Calculated properties

PET-OMat-S (machine-learned potential) run on triclinic CsSnS3 in P-1 finished: V/N = 34.1 Å^3/atom
r2SCAN meta-GGA run on monoclinic Mg2Ni2Si3 in C2/m finished: electronic DOS in a window of about ±0.2 eV centered on the Fermi energy = 0.279 states/eV per atom
DFT (PBEsol) run on orthorhombic K2CdSiTe4 in Fmm2, ε_biax = +0.75% in the (010) plane finished: V/N = 31.9 Å^3/atom
r2SCAN+D3(BJ) run on C6H7N3O3 in P21/c (remark: doubtful) finished: directionally averaged hole effective mass (harmonic mean) = 5.194 m_e
HSE06 hybrid DFT run on LuAgMo2O8 in P-3m1, at 15 GPa finished: volumetric strain = -17.27 %
PET-OMat-S (machine-learned potential) run on tetragonal MnAgIn2Te4 in I-42m, ε_biax = -1.5% in the (001) plane finished: total energy per atom referenced to zero strain = 1.381 meV/atom, ⟨σ_∥⟩ (tension positive) = -0.413 GPa
BEEF-vdW run on monoclinic SrCa2YTe4 in P2/m finished: E_form = -1.57 eV atom⁻¹
DFT (PBEsol) run on VTi2Si2C5 in P3m1 finished: magnetic moment = 0.01 μB per atom
r2SCAN meta-GGA run on rhombohedral ordered CoGa0.75Al0.25 in R-3m, 3 GPa finished: electronic DOS in a window of about ±0.2 eV centered on the Fermi energy = 0.554 states/eV per atom
rMS-RPBEl run on tetragonal LaTa2Sn2 in I4/mmm finished: E_form = -0.27 eV atom⁻¹
optPBE-vdW run on NaScAg2Cl6 in R3 (remark: doubtful) finished: wavenumber of the lowest-lying optical phonon at the Brillouin zone centre (negative if imaginary) = 16.08 1/cm
r2SCAN meta-GGA run on tetragonal Ca2ScTaO6 in P4/mmm finished: E_form = -3.36 eV atom⁻¹
r2SCAN+D3(BJ) run on In3Ga5Se5S3 in P3m1, +1.5% biaxial strain in the (0001) plane finished: V/N = 25.6 Å^3/atom
r2SCAN meta-GGA run on rhombohedral TiNbN2 in R-3m, using the TiVN2 cell parameters finished: average nearest-neighbor distance = 2.063 angstrom, average of the 6 shortest interatomic distances from the Nb site = 2.136 angstrom
SevenNet-l3i5 (machine-learned potential) run on Heusler UNi2In, ε_biax = +3.6% in the (001) plane finished: wavenumber of the lowest-lying optical phonon at the Brillouin zone centre (negative if imaginary) = -64.51 1/cm
r2SCAN meta-GGA run on monoclinic ordered In0.5Ga0.5P0.5As0.5 in Pm finished: E_form = -0.40 eV atom⁻¹